First-principles data

[SevenNet-0 (machine-learned potential)] In5NAs3Sb [R3m], at 1 GPa: volume = 27.2 Å³ per atom
[HSE06 hybrid DFT] In2Ga2AsP3 [C2]: density = 4.740 g/cm³, mean distance to the nearest neighbour = 2.430 Å, lattice constant a = 12.75 Å, lattice constant b = 5.744 Å, lattice constant c = 5.745 Å, β of the conventional cell = 116.6 °